compound & system & functional & remark & result \\
\hline
amorphous InGaO_x (In/Ga = 1/5) & O atom (bonded to 1 In and 2 Ga; 3.88 Å from the defect) at interstitial H (charge +1; as a hydroxyl; nearest metals Ga at 2.4 Å, Ga at 2.5 Å, In at 2.5 Å, Ga at 2.7 Å and Ga at 3.3 Å) & HSE06 on r²SCAN geometries & such values missed their lab check; a learned potential made the glass & ¹⁷O QCC (C_Q) 4.48 MHz \\
amorphous InGaO_x (In/Ga = 3/1) & O atom (bonded to 3 In; 3.68 Å from the defect) at an O vacancy (charge +2; the missing O was bonded to 4 In; nearest metals In at 2.2 Å, In at 2.4 Å, In at 2.7 Å, In at 2.7 Å and In at 3.3 Å) & DFT-r2SCAN & such values missed their lab check; a learned potential made the glass; includes a lasting rearrangement of the glass & ¹⁷O QCC (C_Q) 6.06 MHz; ηQ 0.15 \\
amorphous In-Ga-Zn oxide (In:Ga:Zn = 1:3:2) & O atom (neighbours Ga at 1.78 Å (which has 4 O), Ga at 1.83 Å (4 O), Zn at 2.05 Å (4 O); 2.4 Å from the defect) at interstitial H (charge -1; as H on metal; nearest metals Zn at 1.7 Å, Zn at 1.7 Å, Ga at 2.6 Å, Ga at 3.0 Å and Zn at 3.6 Å) & HSE06 on r²SCAN geometries & such values missed their lab check; a learned potential made the glass; usually not the lowest form at this charge & ¹⁷O QCC (C_Q) 4.96 MHz; ηQ 0.84 \\
amorphous InGaO_x (In/Ga = 1/2) & O atom (bonded to 2 In and 1 Ga; 2.81 Å from the defect) at an O vacancy (charge 0; the missing O was bonded to 2 In and 2 Ga; nearest metals In at 1.8 Å, Ga at 2.1 Å, Ga at 2.1 Å, In at 2.6 Å and Ga at 3.3 Å) & HSE06 on r²SCAN geometries & such values missed their lab check; a learned potential made the glass & ¹⁷O QCC (C_Q) 4.60 MHz \\
amorphous In-Ga-Zn-O (In:Ga:Zn = 5:1:6) & O atom (bonded to 1 In and 3 Zn at 1.96 to 2.22 Å), no defects, quench #7 & LAK on r²SCAN geometries & such values missed their lab check; a learned potential made the glass & ¹⁷O QCC (C_Q) 2.01 MHz \\
amorphous InZnO_x (In/Zn = 1/3) & O atom (bonded to 2 In and 2 Zn; 3.12 Å from the defect) at interstitial H (charge +1; as a hydroxyl; nearest metals Zn at 2.2 Å, Zn at 2.5 Å, In at 2.7 Å, In at 2.8 Å and Zn at 2.8 Å) & LAK on r²SCAN geometries & such values missed their lab check; a learned potential made the glass & ¹⁷O QCC (C_Q) 1.46 MHz \\
amorphous GaZnO_x (Ga/Zn = 1/2) & O atom (bonded to 2 Ga and 1 Zn; to 3 Ga without the defect; 1.59 Å from the defect) at an O vacancy (charge +2; the missing O was bonded to 1 Ga and 2 Zn; nearest metals Zn at 2.0 Å, Ga at 2.0 Å, Zn at 2.2 Å, Ga at 3.2 Å and Zn at 3.2 Å) & HSE06 on r²SCAN geometries & such values missed their lab check; a learned potential made the glass; includes a lasting rearrangement of the glass & ¹⁷O QCC (C_Q) 6.16 MHz \\
amorphous In-Ga-Zn-O (In:Ga:Zn = 1:4:1) & O atom (bonded to 2 Ga and 1 Zn; 2.90 Å from the defect) at interstitial H (charge +1; as a hydroxyl; nearest metals Zn at 2.4 Å, Ga at 2.5 Å, Ga at 2.5 Å, In at 2.7 Å and In at 2.8 Å) & LAK on r²SCAN geometries & such values missed their lab check; a learned potential made the glass & ¹⁷O QCC (C_Q) 4.97 MHz \\
amorphous InGaO_x (In/Ga = 1/1) & O atom (bonded to 3 Ga at 1.82 to 1.88 Å), no defects, quench #8 & LAK on r²SCAN geometries & such values missed their lab check; a learned potential made the glass & ¹⁷O QCC (C_Q) 5.06 MHz \\
amorphous In-Ga-Zn oxide (In:Ga:Zn = 2:3:1) & O atom (bonded to 1 In, 1 Ga and 1 Zn; to 1 In, 1 Ga and 2 Zn without the defect; 2.23 Å from the defect) at an O vacancy (charge +2; the missing O was bonded to 2 Ga and 1 Zn; nearest metals Ga at 1.7 Å, Ga at 2.3 Å, Zn at 2.5 Å, Ga at 3.4 Å and Zn at 3.7 Å) & HSE06 on r²SCAN geometries & such values missed their lab check; a learned potential made the glass; includes a lasting rearrangement of the glass & ¹⁷O QCC (C_Q) 5.25 MHz \\
amorphous Ga-Zn oxide (Ga:Zn = 2:1) & O atom (bonded to 2 Ga and 1 Zn; 3.30 Å from the defect) at interstitial H (charge +1; as a hydroxyl; nearest metals Ga at 2.3 Å, Zn at 2.4 Å, Ga at 2.5 Å, Ga at 2.5 Å and Zn at 2.6 Å) & DFT-r2SCAN & such values missed their lab check; a learned potential made the glass & ¹⁷O QCC (C_Q) 5.53 MHz; ηQ 0.37 \\
amorphous In-Ga-Zn oxide (In:Ga:Zn = 5:1:3) & O atom (bonded to 3 In and 1 Zn; 3.64 Å from the defect) at an O vacancy (charge +2; the missing O was bonded to 2 In and 2 Zn; nearest metals Zn at 2.4 Å, In at 2.6 Å, Zn at 2.6 Å, In at 2.7 Å and In at 3.3 Å) & LAK on r²SCAN geometries & such values missed their lab check; a learned potential made the glass; includes a lasting rearrangement of the glass; the sign means little, as η is near 1 & ¹⁷O QCC (C_Q) 3.20 MHz \\